When an In atom (neighbours O at 2.12, 2.15, 2.30, 2.33, 2.39 and 2.54 Å; H at 1.84 Å; nearest metal In at 3.14 Å; 1.84 Å from the defect) at an O vacancy holding two H (charge 0; as two H on metals; the missing O was bonded to 4 In; nearest metals In at 2.0 Å, In at 2.2 Å, In at 2.3 Å, In at 2.6 Å and In at 3.7 Å) in amorphous In2O3 is calculated with LAK ΔSCF on r²SCAN geometries (remark: not checked against measurements; a learned potential made the glass), the In 3d binding energy relative to the average for indium in the defect-free film is 0.28 eV.